* amorphous In-Ga mixed oxide with a molar In-to-Ga ratio of 3:1, O atom (bonded to 4 In; to 2 In and 1 Ga without the defect; 2.61 Å from the defect) at interstitial H (charge -1; as H on metal; nearest metals Ga at 1.6 Å, In at 2.4 Å, In at 3.1 Å, In at 3.3 Å and Ga at 3.6 Å): r2SCAN (remark: such values missed their lab check; a learned potential made the glass; usually not the lowest form at this charge; includes a lasting rearrangement of the glass) quadrupole coupling C_Q of ¹⁷O 2.30 MHz, field-gradient asymmetry η 0.62
* amorphous In-Ga oxide (In:Ga = 1:1), O atom (bonded to 1 In and 2 Ga; 2.40 Å from the defect) at interstitial H (charge -1; as a hydroxyl; nearest metals Ga at 2.6 Å, In at 2.6 Å, In at 2.6 Å, Ga at 3.1 Å and In at 3.2 Å): HSE06 on r²SCAN geometries (remark: such values missed their lab check; a learned potential made the glass; it may ionize in a larger cell; metals trap two of the electrons, and in HSE06 such forms are almost never as stable as charge +1; includes a lasting rearrangement of the glass) quadrupole coupling C_Q of ¹⁷O 5.43 MHz
* amorphous mixed oxide of indium, gallium and zinc in the atomic proportions 1:4:1, O atom (bonded to 1 In, 2 Ga and 1 Zn at 1.88 to 2.27 Å), defect-free, quenched sample 8: HSE06 on r²SCAN geometries (remark: such values missed their lab check; a learned potential made the glass) quadrupole coupling C_Q of ¹⁷O 1.85 MHz
* amorphous Ga-Zn mixed oxide with a molar Ga-to-Zn ratio of 2:1, O atom (bonded to 2 Ga and 2 Zn; 2.77 Å from the defect) at interstitial H (charge +1; as a hydroxyl; nearest metals Zn at 2.3 Å, Ga at 2.4 Å, Ga at 2.9 Å, Zn at 3.0 Å and Ga at 3.1 Å): LAK on r²SCAN geometries (remark: such values missed their lab check; a learned potential made the glass; includes a lasting rearrangement of the glass) quadrupole coupling C_Q of ¹⁷O 2.23 MHz
* amorphous mixed oxide of indium, gallium and zinc in the atomic proportions 4:1:1, O atom (bonded to 3 In and 1 Ga at 1.96 to 2.27 Å), defect-free, quenched sample 5: HSE06 on r²SCAN geometries (remark: such values missed their lab check; a learned potential made the glass) quadrupole coupling C_Q of ¹⁷O -2.15 MHz
* amorphous mixed oxide of indium, gallium and zinc in the atomic proportions 2:3:1, O atom (bonded to 3 In and 1 Ga at 1.90 to 2.34 Å), defect-free, quenched sample 3: r2SCAN (remark: such values missed their lab check; a learned potential made the glass) quadrupole coupling C_Q of ¹⁷O 2.57 MHz, field-gradient asymmetry η 0.85
* a-InGaZnO4 (cooling rate 270 K/ps), O atom (bonded to 3 Zn; to 1 In and 3 Zn without the defect; 2.92 Å from the defect) at an O vacancy with one H 3.5 Å away (charge -1; as H on metal; the missing O was bonded to 1 In and 3 Zn; the metals nearest to the vacant site are In at 1.6 Å, In at 1.8 Å, Zn at 2.0 Å, Zn at 3.6 Å and In at 3.9 Å): HSE06 on r²SCAN geometries (remark: such values missed their lab check; a learned potential made the glass; metals trap two of the electrons, and in HSE06 such forms are almost never as stable as charge +1; includes a lasting rearrangement of the glass) quadrupole coupling C_Q of ¹⁷O 4.94 MHz
* amorphous In-Ga-Zn oxide (In:Ga:Zn = 2:1:1), O atom (bonded to 3 In and 1 Ga; 2.56 Å from the defect) at an O vacancy (charge +2; the missing O was bonded to 3 In and 1 Ga; nearest metals In at 2.2 Å, In at 2.3 Å, Ga at 2.4 Å, In at 2.5 Å and In at 3.3 Å): r2SCAN (remark: such values missed their lab check; a learned potential made the glass) quadrupole coupling C_Q of ¹⁷O 3.32 MHz, field-gradient asymmetry η 0.43
* amorphous mixed oxide of indium, gallium and zinc in the atomic proportions 1:2:1, O atom (bonded to 1 Ga and 3 Zn; 3.53 Å from the defect) at an O vacancy with one H 2.4 Å away (charge -1; as H on metal; the missing O was bonded to 3 Ga; the metals nearest to the vacant site are Ga at 1.4 Å, Zn at 2.0 Å, Ga at 2.3 Å, Zn at 3.0 Å and Ga at 3.2 Å): LAK on r²SCAN geometries (remark: such values missed their lab check; a learned potential made the glass; metals trap two of the electrons, and in HSE06 such forms are almost never as stable as charge +1) quadrupole coupling C_Q of ¹⁷O -2.06 MHz
* non-crystalline Ga2O3, O atom (bonded to 3 Ga; 3.63 Å from the defect) at an O vacancy (charge 0; the missing O was bonded to 3 Ga; nearest metals Ga at 1.7 Å, Ga at 1.7 Å, Ga at 2.1 Å, Ga at 3.1 Å and Ga at 3.2 Å): HSE06 on r²SCAN geometries (remark: such values missed their lab check; a learned potential made the glass) quadrupole coupling C_Q of ¹⁷O 5.28 MHz
* amorphous mixed oxide of indium, gallium and zinc in the atomic proportions 2:1:3, O atom (bonded to 1 Ga and 2 Zn; to 1 In, 1 Ga and 2 Zn without the defect; 3.07 Å from the defect) at two interstitial H from a split H2 (charge 0; as one H on metal and a hydroxyl; the metals nearest to either H are Zn at 1.7 Å, Zn at 1.8 Å, Zn at 2.2 Å, In at 2.6 Å and In at 2.8 Å): r2SCAN (remark: such values missed their lab check; a learned potential made the glass) quadrupole coupling C_Q of ¹⁷O 1.93 MHz, field-gradient asymmetry η 0.70
* amorphous In-Zn mixed oxide with a molar In-to-Zn ratio of 1:2, O atom (bonded to 2 In and 3 Zn at 1.96 to 2.46 Å), defect-free, quenched sample 7: HSE06 on r²SCAN geometries (remark: such values missed their lab check; a learned potential made the glass) quadrupole coupling C_Q of ¹⁷O -2.17 MHz
* amorphous mixed oxide of indium, gallium and zinc in the atomic proportions 3:2:1, O atom (bonded to 3 In and 1 Ga; 2.84 Å from the defect) at interstitial H (charge -1; as a hydroxyl; nearest metals Ga at 2.4 Å, In at 2.5 Å, In at 2.8 Å, In at 3.0 Å and In at 3.6 Å): r2SCAN (remark: such values missed their lab check; a learned potential made the glass; it may ionize in a larger cell; metals trap two of the electrons, and in HSE06 such forms are almost never as stable as charge +1; the sign means little, as η is near 1) quadrupole coupling C_Q of ¹⁷O 2.13 MHz, field-gradient asymmetry η 0.93
* amorphous Ga-Zn oxide (Ga:Zn = 1:1), O atom (bonded to 1 Ga and 2 Zn; 3.42 Å from the defect) at an O vacancy with one H 3.9 Å away (charge -1; as H on metal; the missing O was bonded to 3 Ga; the metals nearest to the vacant site are Ga at 1.3 Å, Ga at 1.5 Å, Zn at 1.8 Å, Zn at 3.2 Å and Zn at 3.3 Å): r2SCAN (remark: such values missed their lab check; a learned potential made the glass; metals trap two of the electrons) quadrupole coupling C_Q of ¹⁷O 3.83 MHz, field-gradient asymmetry η 0.51
* amorphous Ga-Zn oxide (Ga:Zn = 5:1), O atom (bonded to 3 Ga; 3.60 Å from the defect) at interstitial H (charge +1; as a hydroxyl; nearest metals Ga at 2.4 Å, Ga at 2.5 Å, Ga at 2.7 Å, Ga at 3.1 Å and Ga at 3.4 Å): r2SCAN (remark: such values missed their lab check; a learned potential made the glass; includes a lasting rearrangement of the glass) quadrupole coupling C_Q of ¹⁷O 6.36 MHz, field-gradient asymmetry η 0.31
* amorphous In-Ga oxide (In:Ga = 1:5), O atom (bonded to 1 In and 2 Ga at 1.86 to 2.15 Å), defect-free, quenched sample 7: HSE06 on r²SCAN geometries (remark: such values missed their lab check; a learned potential made the glass) quadrupole coupling C_Q of ¹⁷O 6.40 MHz
* amorphous In-Ga mixed oxide with a molar In-to-Ga ratio of 2:1, O atom (of a hydroxyl; neighbours Ga at 1.86 Å (which has 5 O), Ga at 1.96 Å (6 O); H at 1.014 Å; 1.01 Å from the defect) at an O vacancy holding two H (charge +2; as one H on metal and a hydroxyl; the missing O was bonded to 1 In and 2 Ga; nearest metals Ga at 1.8 Å, Ga at 2.0 Å, In at 2.6 Å, In at 3.3 Å and In at 3.3 Å): r2SCAN (remark: such values missed their lab check; a learned potential made the glass; includes a lasting rearrangement of the glass) quadrupole coupling C_Q of ¹⁷O 5.49 MHz, field-gradient asymmetry η 0.54
* amorphous In-Zn oxide (In:Zn = 2:1), O atom (bonded to 3 In and 1 Zn; 2.62 Å from the defect) at an O vacancy holding two H (charge +2; as one H on metal and a hydroxyl; the missing O was bonded to 4 In; nearest metals In at 1.9 Å, In at 2.0 Å, In at 2.4 Å, In at 2.6 Å and In at 3.3 Å): r2SCAN (remark: such values missed their lab check; a learned potential made the glass; includes a lasting rearrangement of the glass) quadrupole coupling C_Q of ¹⁷O 5.02 MHz, field-gradient asymmetry η 0.28
* amorphous In-Zn mixed oxide with a molar In-to-Zn ratio of 1:1, O atom (bonded to 3 In and 1 Zn; 3.70 Å from the defect) at interstitial H (charge -1; as a hydroxyl; nearest metals In at 2.5 Å, In at 2.7 Å, In at 2.8 Å, In at 2.8 Å and In at 3.1 Å): r2SCAN (remark: such values missed their lab check; a learned potential made the glass; it may ionize in a larger cell; metals trap two of the electrons, and in HSE06 such forms are almost never as stable as charge +1) quadrupole coupling C_Q of ¹⁷O 2.86 MHz, field-gradient asymmetry η 0.84
* amorphous In-Zn mixed oxide with a molar In-to-Zn ratio of 1:3, O atom (bonded to 1 In and 3 Zn; 3.11 Å from the defect) at interstitial H (charge -1; as a hydroxyl; nearest metals Zn at 2.5 Å, Zn at 2.6 Å, Zn at 2.7 Å, Zn at 2.7 Å and Zn at 2.8 Å): HSE06 on r²SCAN geometries (remark: such values missed their lab check; a learned potential made the glass; it may ionize in a larger cell; metals trap two of the electrons, and in HSE06 such forms are almost never as stable as charge +1; includes a lasting rearrangement of the glass) quadrupole coupling C_Q of ¹⁷O 2.12 MHz
* amorphous In-Ga mixed oxide with a molar In-to-Ga ratio of 1:2, O atom (bonded to 2 In and 2 Ga; to 2 In and 1 Ga without the defect; 3.67 Å from the defect) at interstitial H (charge -1; as a hydroxyl; nearest metals Ga at 2.5 Å, In at 2.7 Å, Ga at 2.8 Å, Ga at 3.0 Å and In at 3.1 Å): r2SCAN (remark: such values missed their lab check; a learned potential made the glass; metals trap two of the electrons, and in HSE06 such forms are almost never as stable as charge +1) quadrupole coupling C_Q of ¹⁷O -3.46 MHz, field-gradient asymmetry η 0.55
* amorphous In-Ga-Zn oxide (In:Ga:Zn = 5:1:3), O atom (bonded to 4 In; 2.89 Å from the defect) at an O vacancy holding one H (charge -1; as H on metal; the missing O was bonded to 2 In and 2 Zn; nearest metals Zn at 1.7 Å, Zn at 2.0 Å, In at 2.3 Å, In at 2.4 Å and Ga at 3.5 Å): LAK on r²SCAN geometries (remark: such values missed their lab check; a learned potential made the glass; it may ionize in a larger cell; metals trap two of the electrons, and in HSE06 such forms are almost never as stable as charge +1) quadrupole coupling C_Q of ¹⁷O -2.99 MHz
* amorphous mixed oxide of indium, gallium and zinc in the atomic proportions 2:1:2, O atom (bonded to 2 In and 2 Zn; 3.40 Å from the defect) at an O vacancy holding two H (charge +2; as one H on metal and a hydroxyl; the missing O was bonded to 3 In and 1 Zn; nearest metals Zn at 1.9 Å, In at 2.1 Å, In at 2.2 Å, Ga at 3.7 Å and In at 3.8 Å): r2SCAN (remark: such values missed their lab check; a learned potential made the glass) quadrupole coupling C_Q of ¹⁷O 1.10 MHz, field-gradient asymmetry η 0.88
* amorphous In-Zn mixed oxide with a molar In-to-Zn ratio of 1:5, O atom (bonded to 4 Zn; 3.41 Å from the defect) at interstitial H (charge +1; as a hydroxyl; nearest metals Zn at 2.4 Å, Zn at 2.4 Å, Zn at 2.6 Å, Zn at 2.6 Å and In at 2.7 Å): HSE06 on r²SCAN geometries (remark: such values missed their lab check; a learned potential made the glass; the sign means little, as η is near 1) quadrupole coupling C_Q of ¹⁷O -1.63 MHz